Simulation summary

[ωB97M-V//ωB97X-D3(BJ)] gaseous FeCp(CO)2⁻, singlet, anion of: dicarbonyl(cyclopentadienyl)iron (remark: the triplet is spin-contaminated, so the true gap may differ much): singlet-to-triplet electronic energy change = 0.64 eV